Computed values

compound  symmetry  system  theory  calculated direct band gap [eV]  observed
stannite Cu$_{2}$GeHgS$_{4}$  -  (110)-plane biaxial strain: -0.5%  PBE0  1.768  unstrained Cu2GeHgS4 (high-temperature orthorhombic, Pmn21): band gap = 1.6 eV
AtCu  F-43m, No. 216  -  HSEsol  1.247  -
BaTe  Pm-3m  -  r2SCANh  1.922  -
4H-SiC  P63mc  -  DFT-HSE06  4.381  SiC (3C, F-43m): smallest direct gap = 6.0 eV (298 K)
GeO$_{4}$Ti  Cc, No. 9  (100)-plane biaxial strain: +1%  HSE12  6.879  -
Ca$_{4}$HIP$_{2}$  R-3m, No. 166  -  DFT (LDA)  1.729  -
zinc-blende AlAs  F-43m  +1.5% uniaxial strain along [110]  RS-DDH  2.671  unstrained AlAs (zinc blende, F-43m): smallest direct gap = 3.03 eV (300 K)
AgS$_{3}$SrY  Cmcm, No. 63  -  DFT-PBEsol  1.851  -